Ba2IrO4 (I4/mmm)
functional: r²SCAN
compression modulus: 127 GPa

Ir4Mg3Si (I4/mmm), on the lattice of Ir4Zn3Si
functional: GGA-PBEsol
compression modulus: 244 GPa

Cd3ZnS2Te2 (R3m)
functional: MACE-MPA-0 (machine-learned potential)
compression modulus: 43 GPa

Hf2Cu2GaSiAs2 (P-4m2)
functional: GGA-PBEsol
compression modulus: 137 GPa

Nb3Cr (C2/m)
functional: GGA-PBEsol
compression modulus: 196 GPa

LiNbRhTl (F-43m)
functional: r²SCAN
compression modulus: 147 GPa

PbPdPt2O6 (Cmmm)
functional: r²SCAN
compression modulus: 195 GPa

FeIr2Al4 (I4/mmm), on the lattice of FeCo2Al4
functional: GGA-PBEsol
compression modulus: 301 GPa

InAlPAs (P3m1)
functional: r²SCAN
compression modulus: 71 GPa

Co4Cu5Ni (P2/m)
functional: PET-OMat-S (machine-learned potential)
compression modulus: 170 GPa

WRh3 (P63/mmc)
functional: HSE
compression modulus: 329 GPa

Sr10N4SeS3 (P1)
functional: PET-OMAD-S (machine-learned potential)
compression modulus: 49 GPa

Cu2HgTiSeTe3 (Cm)
functional: SevenNet-0 (machine-learned potential)
compression modulus: 45 GPa

Hg7Se6Te (R3m)
functional: Stillinger-Weber (force field)
compression modulus: 49 GPa

aluminium telluride (I41md)
functional: r²SCAN
compression modulus: 21 GPa

TaNi4 (I4/m)
functional: EAM (force field)
compression modulus: 208 GPa

WCo3CuAl3 (P4mm)
functional: MACE-MPA-0 (machine-learned potential)
compression modulus: 172 GPa

Ba6Au3Sb2As (C2/c)
functional: GGA-PBEsol
compression modulus: 38 GPa

Ta3Mo2CN4 (P3m1)
functional: PET-OMat-S (machine-learned potential)
compression modulus: 345 GPa

TaPd2Au (R-3m)
functional: r²SCAN
compression modulus: 173 GPa

Ag9Au (Pmmm)
functional: EAM (force field)
compression modulus: 107 GPa

Co5Si (Cmmm)
functional: MACE-MPA-0 (machine-learned potential)
compression modulus: 211 GPa

W3TiC2Ge2 (P3m1)
functional: HSE
compression modulus: 236 GPa

KInCl3 (R3)
functional: GGA-PBEsol
compression modulus: 19 GPa

Sr2RhH5 (I4mm)
functional: r²SCAN
compression modulus: 45 GPa

NbSn2 (Fddd), on the lattice of WSn2
functional: r²SCAN
compression modulus: 145 GPa

Ta6Pt7 (R-3m)
functional: r²SCAN
compression modulus: 263 GPa

Mo2WGe2 (P4/mbm)
functional: PET-OMat-S (machine-learned potential)
compression modulus: 202 GPa

fcc platinum
functional: r²SCAN
compression modulus: 265 GPa
lab value: bulk modulus 278.3 GPa (fcc)

Zr3Ta4C7 (R3m)
functional: MACE-MPA-0 (machine-learned potential)
compression modulus: 329 GPa

Ni2AgSb (P4/mmm)
functional: GGA-PBEsol
compression modulus: 152 GPa

LaZr2Sn (Cmcm)
functional: MACE-MPA-0 (machine-learned potential)
compression modulus: 63 GPa